monoclinic Co7Ti4Si4 (C2/c)
functional: r2SCAN
elastic shear modulus: 111 GPa
elastic modulus (E): 283 GPa

rhombohedral Hf2Mn3N5 (R-3m)
functional: r2SCAN
formation enthalpy: -1.12 eV atom⁻¹

(0 1 1) monoclinic NiCo2W2TaB3 surface (P21/c), spin polarization neglected
functional: r2SCAN
surface energy per unit area: 3.58 J/m2

orthorhombic Ti3Ca4O10 (Pbca)
functional: r2SCAN
ρ: 3.88 g/cc
E_hull (compound itself excluded from the hull): 7 meV/atom
cohesive energy of the solid: 6.40 eV atom⁻¹

tetragonal Pb2MoO8S (I-4)
functional: r2SCAN+rVV10
ρ: 6.63 g/cc
E_hull (compound itself excluded from the hull): 27 meV/atom
cohesive energy of the solid: 4.97 eV atom⁻¹

(1 1 1) orthorhombic PtRbCs5Te2 surface (Pnma)
functional: r2SCAN+rVV10
remark: may be polar
surface energy per unit area: 0.32 J/m2

monoclinic Ag2SiO3 (silver metasilicate) (C2/c)
functional: HSE06
calculated energy band gap: 2.94 eV

HgCd3O4 (I-42m)
functional: r2SCANh
calculated Eg^dir: 0.22 eV
ρ: 7.57 g/cc
E_hull (compound itself excluded from the hull): 126 meV/atom

orthorhombic Ti3BO (Pmn21), spin polarization neglected
functional: r2SCAN
ρ: 4.93 g/cc
cohesive energy of the solid: 6.17 eV atom⁻¹
density of states at the Fermi energy: 0.366 per eV per atom

monoclinic Cd2Pb3S3F4 (C2)
functional: G0W0 from r2SCAN (with r2SCAN's spin-orbit coupling added)
calculated spin-orbit-corrected G0W0 minimum direct gap: 3.45 eV
smallest vertical gap minus band gap by single-shot GW including spin-orbit effects: 0.10 eV

monoclinic ZnNiPr2 (P21/m)
functional: r2SCAN
formation enthalpy: -0.26 eV atom⁻¹

tetragonal Pr2O2Te (praseodymium oxytelluride) (I4/mmm)
functional: r2SCAN
formation enthalpy: -3.14 eV atom⁻¹

tetragonal CaNaHO (P4/nmm)
functional: r2SCAN+rVV10
hole polaron level above the VBM: 3.87 eV
EST (hole): 0.48 eV

NaCs2SbCl6 double perovskite (Fm-3m)
functional: r2SCAN+rVV10
formation enthalpy: -1.86 eV atom⁻¹

monoclinic WLaCaLiO6 (P21)
functional: r2SCAN
bulk elastic modulus: 101 GPa

Na7O2(PO4) (P213), (110) surface
functional: PBEsol
surface energy per unit area: 0.46 J/m2

(1 1 2) monoclinic In2MnNiO6 surface (P21/c), on: anion
functional: r2SCAN+U
anion-site hydrogen adsorption energy ΔE_ads: -1.99 eV

Ba16CaPt7O24 (Amm2)
functional: HSE06
magnetization M: 0.00 Bohr magnetons per atom

cubic HfRu2Si (Fm-3m), start: r²SCAN
functional: GW (G0W0 from r2SCAN)
calculated energy band gap: 0.54 eV

orthorhombic HfSc2C3 (Immm)
functional: r2SCAN
bulk elastic modulus: 185 GPa

Zn4Ti3Ge3O16 (P1)
functional: r2SCAN
bulk elastic modulus: 171 GPa

orthorhombic Al5Zr2Ge (Cmmm)
functional: r2SCAN
calculated energy band gap: 0.00 eV

(0 0 1) Ruddlesden–Popper Zr2Ba3O7 surface
functional: the study of adsorption in HSE06+D4 (starting from r2SCAN's structures)
HSE06-D4 Ead of F: 0.83 eV

orthorhombic BeSiO3 (Ibam)
functional: r2SCAN
bulk elastic modulus: 92 GPa

(1 1 -2) monoclinic Ga3Fe7 surface (C2/m)
functional: r2SCAN
work function: 4.67 eV

Cs3Ta2As4O12Cl (P21/m), Ge on As's site
functional: the study of a defect (r2SCAN, against HSE06's band edges)
dopant E_form (mid-gap Fermi level): 1.32 eV

(0 1 0) orthorhombic CdNi surface (Cmcm)
functional: RPBE
remark: relaxed again to a volume 8% larger than its try's
RPBE adsorption energy of H: -0.16 eV

orthorhombic Be4PoTe3 (Pmn21)
functional: HSE06
calculated energy band gap: 2.65 eV

KY2PS2 (P-3m1)
functional: r2SCAN
atomic volume: 24.9 Å³ per atom

K2CdTe2 (Ibam)
functional: r2SCAN+rVV10
formation enthalpy: -1.02 eV atom⁻¹

cubic RuCeBa2O6 (Fm-3m)
functional: r2SCAN
formation enthalpy: -2.76 eV atom⁻¹

rhombohedral Rh7Mg3CaP6 (R-3m)
functional: r2SCAN
formation enthalpy: -0.88 eV atom⁻¹